DFT results

Q: What does DFT (r2SCAN) give for AgMn2S4 (#227)?
A: The Ag 4d orbital occupancy per atom is 9.7, the occupied Ag 4d band centre relative to EF is -4.18 eV, the Mn 3d orbital occupancy per atom is 5.2, the occupied Mn 3d band centre relative to EF is -3.85 eV, the S 3p orbital occupancy per atom is 4.8 and the occupied S 3p band centre relative to EF is -3.77 eV.

Q: What does DFT (r2SCAN) give for SrBi(CO3)2 (#15)?
A: The O 2p orbital occupancy per atom is 4.7 and the occupied O 2p band centre relative to EF is -5.44 eV.

Q: What does r²SCAN+U give for FeGa2GeO6 (#15)?
A: The Fe 3d orbital occupancy per atom is 6.2, the occupied Fe 3d band centre relative to the VBM is -3.34 eV, the Ga 4s orbital occupancy per atom is 0.5, the occupied Ga 4s band centre relative to the VBM is -7.92 eV, the Ga 4p orbital occupancy per atom is 0.8 and the occupied Ga 4p band centre relative to the VBM is -5.76 eV.

Q: What does r²SCAN+rVV10 give for KTlCuCl3 (Cmcm)?
A: The K 3p orbital occupancy per atom is 6.0, the occupied K 3p band centre relative to the VBM is -13.57 eV, the Tl 6s orbital occupancy per atom is 1.9, the occupied Tl 6s band centre relative to the VBM is -4.82 eV, the Tl 6p orbital occupancy per atom is 0.9 and the Cu 3d orbital occupancy per atom is 9.8.

Task: estimate the DFT (r2SCAN) result for Ca4Bi2O9 (#165).
Answer: Bi 6s orbital occupancy per atom 1.0, occupied Bi 6s band centre relative to the VBM -8.13 eV, Bi 6p orbital occupancy per atom 1.1, occupied Bi 6p band centre relative to the VBM -3.28 eV, O 2p orbital occupancy per atom 5.1 and occupied O 2p band centre relative to the VBM -1.29 eV

Q: What does DFT (r2SCAN) give for Sr2CaPd (#62)?
A: The Pd 4d orbital occupancy per atom is 9.7 and the occupied Pd 4d band centre relative to EF is -2.82 eV.

Task: estimate the DFT (r2SCAN) result for MnNi6Ir (#123).
Answer: Mn 3d orbital occupancy per atom 5.7, occupied Mn 3d band centre relative to EF -2.80 eV, Ni 3d orbital occupancy per atom 8.8, occupied Ni 3d band centre relative to EF -2.43 eV, Ir 5d orbital occupancy per atom 8.0 and occupied Ir 5d band centre relative to EF -3.88 eV

Task: estimate the DFT (r2SCAN) result for AuRu(SO4)2 (#2).
Answer: O 2p orbital occupancy per atom 4.8 and occupied O 2p band centre relative to the VBM -5.30 eV

Q: What does DFT (r2SCAN) give for BaRhIrSi2 (#119)?
A: The Si 3p orbital occupancy per atom is 3.0 and the occupied Si 3p band centre relative to EF is -3.62 eV.

Task: estimate the DFT (r2SCAN) result for FeRh2Se4 (#8).
Answer: Fe 3d orbital occupancy per atom 6.5, occupied Fe 3d band centre relative to EF -3.07 eV, Rh 4d orbital occupancy per atom 8.0, occupied Rh 4d band centre relative to EF -2.94 eV, Se 4p orbital occupancy per atom 4.4 and occupied Se 4p band centre relative to EF -4.12 eV

Task: estimate the DFT (r2SCAN) result for FeRuAlSi (F-43m).
Answer: Si 3p orbital occupancy per atom 2.7 and occupied Si 3p band centre relative to EF -4.79 eV

Task: estimate the DFT (r2SCAN) result for barium selenate (#88).
Answer: Ba 5p orbital occupancy per atom 5.9, occupied Ba 5p band centre relative to the VBM -9.93 eV, Se 4p orbital occupancy per atom 1.4, occupied Se 4p band centre relative to the VBM -5.00 eV, O 2p orbital occupancy per atom 5.0 and occupied O 2p band centre relative to the VBM -1.93 eV

Task: estimate the DFT (r2SCAN) result for Y3ScCu2 (Pmc21).
Answer: Y 4d orbital occupancy per atom 2.2, occupied Y 4d band centre relative to EF -1.46 eV, Sc 3d orbital occupancy per atom 1.7, occupied Sc 3d band centre relative to EF -1.18 eV, Cu 3d orbital occupancy per atom 9.7 and occupied Cu 3d band centre relative to EF -3.40 eV

Task: estimate the r²SCAN+rVV10 result for Hg3GeO2F6 (#164).
Answer: O 2p orbital occupancy per atom 5.1, occupied O 2p band centre relative to the VBM -2.43 eV, F 2p orbital occupancy per atom 5.7 and occupied F 2p band centre relative to the VBM -2.88 eV

Task: estimate the r²SCAN+rVV10 result for Sc3Te4 (#55).
Answer: Sc 3d orbital occupancy per atom 1.8, occupied Sc 3d band centre relative to EF -2.93 eV, Te 5s orbital occupancy per atom 1.8, occupied Te 5s band centre relative to EF -11.81 eV, Te 5p orbital occupancy per atom 4.6 and occupied Te 5p band centre relative to EF -3.42 eV

Task: estimate the DFT (r2SCAN) result for KNaZnP2O7 (P21/c).
Answer: O 2p orbital occupancy per atom 5.1 and occupied O 2p band centre relative to the VBM -2.71 eV